Calculated properties

formula & symmetry & case & functional & remark & result \\
\hline
NaSi2N3 & Cmc21, orthorhombic & - & r²SCAN+rVV10 & - & formation energy -1.27 eV/atom \\
Li3Pt4Ge & I4/mmm, tetragonal & - & r²SCAN & - & volume 12.9 Å³/atom \\
Mg3ZnO4 & Pm-3m, cubic & - & HSE & - & magnetic moment 0.00 μB/atom \\
AlSi7C7N & R3m & (10-14) surface & r²SCAN & may be polar & surface energy 3.03 J/m2 \\
AsPo2 & P21/c, monoclinic & - & r²SCAN+rVV10 & - & magnetic moment 0.00 μB/atom \\
KTlS & Pnma, orthorhombic & - & GGA-PBEsol & - & volume 30.0 Å³/atom \\
NaYSnTe3 & Imm2, orthorhombic & - & HSE & - & calculated least direct gap 1.71 eV \\
Li2CuTaSe4 & P-42m, tetragonal & - & HSE & - & calculated least direct gap 3.19 eV \\
Zn2PdO3 & P42/mmc, tetragonal & - & r²SCAN & - & shear modulus 35 GPa; Young's modulus 98 GPa \\
YSbS3 & Pnma, orthorhombic & carriers: holes, per-atom: 0.05 & r²SCAN & - & superconducting temperature with 0.05 holes per atom in r2SCAN 0.0 K; superconducting temperature by anisotropic theory with 0.05 holes per atom in r2SCAN 0.0 K; electron-phonon coupling λ with 0.05 holes per atom in r2SCAN 0.29; logarithmic mean energy of the phonons that couple with 0.05 holes per atom in r2SCAN 13.9 meV \\
YSiF & Cmcm, orthorhombic & spin-orbit: if heavy & r²SCAN & - & resistivity at 300 K of a square wire 8 nm wide in r2SCAN, with any correction for spin-orbit coupling 52.7 μΩ cm \\
LiNi7O8 & P-1, triclinic & - & r²SCAN & - & formation energy -1.25 eV/atom \\
NaLi2Ga9Sn3P12 & P3m1, trigonal & - & r²SCAN+rVV10 & - & volume 21.4 Å³/atom \\
RbKAuSb & Pmmn, orthorhombic & - & r²SCAN+rVV10 & - & volume 34.7 Å³/atom \\
Sc3S4 & C2/m, monoclinic & - & r²SCAN, from the Fermi surface & - & mean plasma frequency 3.15 eV \\
LiBaAlTe3 & Cmcm, orthorhombic & - & r²SCAN & - & shear modulus 13 GPa; Young's modulus 33 GPa \\
ZnSb2 & P41212, tetragonal & temperature: 600, bands: hse06, doping: 19 & Boltzmann transport with scattering in proportion to the density of states (r²SCAN's bands fitted to HSE06's, with spin-orbit coupling) & - & Seebeck coefficient with 10¹⁹ electrons per cm³ at 600 K, with scattering in proportion to the density of states -380 μV/K; Seebeck coefficient with 10¹⁹ holes per cm³ at 600 K, with scattering in proportion to the density of states 281 μV/K \\
SrHfTaVCo2RuSb4 & R3m & temperature: 300 & r²SCAN & - & lattice thermal conductivity in its best direction at 300 K by the Boltzmann equation in r2SCAN 7.81 W/(m K); mean lattice thermal conductivity with one isotope of each element at 300 K by the Boltzmann equation in r2SCAN 6.44 W/(m K); share of the heat-carrying phonons' scattering that is by four-phonon collisions at 300 K by the Boltzmann equation in r2SCAN 3.9 %; free path beyond which half of the heat is carried at 300 K by the Boltzmann equation in r2SCAN 33.8 nm; lattice thermal conductivity along a at 300 K by the Boltzmann equation in r2SCAN 7.81 W/(m K); lattice thermal conductivity along b at 300 K by the Boltzmann equation in r2SCAN 7.81 W/(m K) \\
NaIrSe2 & Fd-3m, cubic & - & r²SCAN+rVV10 & - & density 7.84 g/cm³; energy above competing phases 35 meV/atom; cohesive energy 4.23 eV/atom \\
Cu2Pt4SiB2S10 & P2221 & (120) surface & r²SCAN & - & surface energy 0.86 J/m2 \\
delafossite LuAgO2 & R-3m, rhombohedral & - & r²SCAN & - & magnetic moment 0.00 μB/atom \\
Cs4FeRuO6 & C2, monoclinic & - & r²SCAN+U & - & formation energy -1.57 eV/atom \\
MgNi & P4/mmm, tetragonal & - & r²SCAN & - & density 5.05 g/cm³; energy above competing phases 58 meV/atom; cohesive energy 3.26 eV/atom; states at Fermi level 0.34 per eV per atom \\
CaHf2Sn4 & I4/mmm & - & r²SCAN & - & magnetic moment 0.00 μB/atom \\